First-principles data

We ran DFT (r2SCAN) on Zr3NiRhPdAl3 (P-6) and found that its imaginary part of the dielectric constant due to interband transitions at 0.5 eV is 20, its imaginary part of the dielectric constant due to interband transitions at 0.75 eV is 27, its imaginary part of the dielectric constant due to interband transitions at 1 eV is 37, its imaginary part of the dielectric constant due to interband transitions at 1.25 eV is 38, its imaginary part of the dielectric constant due to interband transitions at 1.5 eV is 30 and its imaginary part of the dielectric constant due to interband transitions at 2 eV is 29.

When Mg2Au3Zn2 (Cmmm) is calculated with DFT (r2SCAN), the imaginary part of the dielectric constant due to interband transitions at 0.5 eV is 58, the imaginary part of the dielectric constant due to interband transitions at 0.75 eV is 45, the imaginary part of the dielectric constant due to interband transitions at 1 eV is 42, the imaginary part of the dielectric constant due to interband transitions at 1.25 eV is 28, the imaginary part of the dielectric constant due to interband transitions at 1.5 eV is 24 and the imaginary part of the dielectric constant due to interband transitions at 2 eV is 17.

We ran DFT (r2SCAN) on CaIrZnSn (Cmc2_1) and found that its imaginary part of the dielectric constant due to interband transitions at 3 eV is 9.8 and its imaginary part of the dielectric constant due to interband transitions at 5 eV is 6.0.

When Ti4PdAu (P4/mmm) is calculated with DFT (r2SCAN), the imaginary part of the dielectric constant due to interband transitions at 3 eV is 12 and the imaginary part of the dielectric constant due to interband transitions at 5 eV is 8.9.

When SnSe3 (P2_1/m) is calculated with r2SCAN+rVV10, the imaginary part of the dielectric constant due to interband transitions at 3 eV is 8.3 and the imaginary part of the dielectric constant due to interband transitions at 5 eV is 7.6.

When MgRuZn6 (C2/m) is calculated with DFT (r2SCAN), the imaginary part of the dielectric constant due to interband transitions at 3 eV is 24 and the imaginary part of the dielectric constant due to interband transitions at 5 eV is 7.0.

We ran DFT (r2SCAN) on La2Au4Zn3Al (P-4m2) and found that its imaginary part of the dielectric constant due to interband transitions at 0.5 eV is 103, its imaginary part of the dielectric constant due to interband transitions at 0.75 eV is 66, its imaginary part of the dielectric constant due to interband transitions at 1 eV is 43, its imaginary part of the dielectric constant due to interband transitions at 1.25 eV is 25, its imaginary part of the dielectric constant due to interband transitions at 1.5 eV is 22 and its imaginary part of the dielectric constant due to interband transitions at 2 eV is 13.

When Mg4Rh7Sb6 (Im-3m) is calculated with DFT (r2SCAN), the imaginary part of the dielectric constant due to interband transitions at 0.5 eV is 27, the imaginary part of the dielectric constant due to interband transitions at 0.75 eV is 31, the imaginary part of the dielectric constant due to interband transitions at 1 eV is 29, the imaginary part of the dielectric constant due to interband transitions at 1.25 eV is 24, the imaginary part of the dielectric constant due to interband transitions at 1.5 eV is 23 and the imaginary part of the dielectric constant due to interband transitions at 2 eV is 25.

We ran DFT (r2SCAN) on Sr3In2Al2 (Immm) and found that its imaginary part of the dielectric constant due to interband transitions at 3 eV is 7.9 and its imaginary part of the dielectric constant due to interband transitions at 5 eV is 4.7.

We ran DFT (r2SCAN) on Y4Ni2C5 (Pmm2) and found that its imaginary part of the dielectric constant due to interband transitions at 3 eV is 8.9 and its imaginary part of the dielectric constant due to interband transitions at 5 eV is 5.3.

We ran DFT (r2SCAN) on titanium nitride (R3m) and found that its imaginary part of the dielectric constant due to interband transitions at 3 eV is 7.6 and its imaginary part of the dielectric constant due to interband transitions at 5 eV is 7.5.

We ran DFT (r2SCAN) on Mg2Rh4Pt2B (I4/mmm) and found that its imaginary part of the dielectric constant due to interband transitions at 3 eV is 11 and its imaginary part of the dielectric constant due to interband transitions at 5 eV is 5.4.

When Hf3SbS8 (R-3m) is calculated with r2SCAN+rVV10, the imaginary part of the dielectric constant due to interband transitions at 3 eV is 6.3 and the imaginary part of the dielectric constant due to interband transitions at 5 eV is 6.2.

We ran r2SCAN+rVV10 on Ag2Hg2I3 (C2/m) and found that its imaginary part of the dielectric constant due to interband transitions at 0.5 eV is 0.06, its imaginary part of the dielectric constant due to interband transitions at 0.75 eV is 0.30, its imaginary part of the dielectric constant due to interband transitions at 1 eV is 2.2, its imaginary part of the dielectric constant due to interband transitions at 1.25 eV is 2.7, its imaginary part of the dielectric constant due to interband transitions at 1.5 eV is 1.6 and its imaginary part of the dielectric constant due to interband transitions at 2 eV is 2.4.

When Zr2Al3 (P4/m) is calculated with DFT (r2SCAN), the imaginary part of the dielectric constant due to interband transitions at 0.5 eV is 59, the imaginary part of the dielectric constant due to interband transitions at 0.75 eV is 44, the imaginary part of the dielectric constant due to interband transitions at 1 eV is 36, the imaginary part of the dielectric constant due to interband transitions at 1.25 eV is 29, the imaginary part of the dielectric constant due to interband transitions at 1.5 eV is 25 and the imaginary part of the dielectric constant due to interband transitions at 2 eV is 20.

When YMg4Au (P-62m) is calculated with DFT (r2SCAN), the imaginary part of the dielectric constant due to interband transitions at 0.5 eV is 85, the imaginary part of the dielectric constant due to interband transitions at 0.75 eV is 74, the imaginary part of the dielectric constant due to interband transitions at 1 eV is 39, the imaginary part of the dielectric constant due to interband transitions at 1.25 eV is 28, the imaginary part of the dielectric constant due to interband transitions at 1.5 eV is 23 and the imaginary part of the dielectric constant due to interband transitions at 2 eV is 18.

We ran DFT (r2SCAN) on SrNiGeSi2 (I4mm) and found that its imaginary part of the dielectric constant due to interband transitions at 3 eV is 17 and its imaginary part of the dielectric constant due to interband transitions at 5 eV is 11.

When La4NiIr2 (C2/m) is calculated with DFT (r2SCAN), the imaginary part of the dielectric constant due to interband transitions at 0.5 eV is 47, the imaginary part of the dielectric constant due to interband transitions at 0.75 eV is 34, the imaginary part of the dielectric constant due to interband transitions at 1 eV is 31, the imaginary part of the dielectric constant due to interband transitions at 1.25 eV is 25, the imaginary part of the dielectric constant due to interband transitions at 1.5 eV is 19 and the imaginary part of the dielectric constant due to interband transitions at 2 eV is 15.

When Ba2RhPd3Bi4 (P-4m2) is calculated with r2SCAN+rVV10, the imaginary part of the dielectric constant due to interband transitions at 3 eV is 8.2 and the imaginary part of the dielectric constant due to interband transitions at 5 eV is 8.1.

When Mn6NiPt (P4/mmm) is calculated with DFT (r2SCAN), the imaginary part of the dielectric constant due to interband transitions at 3 eV is 20 and the imaginary part of the dielectric constant due to interband transitions at 5 eV is 7.9.

We ran DFT (r2SCAN) on Ni7AlSn2As2 (I4/mmm) and found that its imaginary part of the dielectric constant due to interband transitions at 3 eV is 12 and its imaginary part of the dielectric constant due to interband transitions at 5 eV is 6.6.

We ran DFT (r2SCAN) on Mg2PdPt9 (P4/mmm) and found that its imaginary part of the dielectric constant due to interband transitions at 0.5 eV is 133, its imaginary part of the dielectric constant due to interband transitions at 0.75 eV is 97, its imaginary part of the dielectric constant due to interband transitions at 1 eV is 66, its imaginary part of the dielectric constant due to interband transitions at 1.25 eV is 46, its imaginary part of the dielectric constant due to interband transitions at 1.5 eV is 32 and its imaginary part of the dielectric constant due to interband transitions at 2 eV is 22.

When Ba2InTiO6 (Fm-3m) is calculated with DFT (r2SCAN), the imaginary part of the dielectric constant due to interband transitions at 3 eV is 0.03 and the imaginary part of the dielectric constant due to interband transitions at 5 eV is 3.4.

We ran DFT (r2SCAN) on Zr2RuAl3 (R-3m) and found that its imaginary part of the dielectric constant due to interband transitions at 3 eV is 12 and its imaginary part of the dielectric constant due to interband transitions at 5 eV is 8.8.